Calculated properties

Formula; System; Method; Remark; BE(F 1s) relative to E_vac of the surface prior to adsorption (single-line experimental calibration) [eV]
non-crystalline HfO₂ carrying 6.7 fluorine atoms per nm² of surface; "surface F atom (bonded to 2 Hf; 1.6 Å below the adsorbate-free surface's top heavy atom) beside reacted F2 (split into 2 × F (on Hf)), coverage 0.84 × 10¹⁴ cm⁻²"; PBEsol ΔSCF on r²SCAN+rVV10 geometries; "its lab check passed, but had no case like this; one small patch, and a learned potential made the glass; the surface is metastable, as it has a lower form; other products may be lower"; 690.67